crystal & space group & method & average volume per atom [Å3/atom] \\
\hline
orthorhombic InAuSb$_2$ & Pmm2 & DFT-LDA & 22.8 \\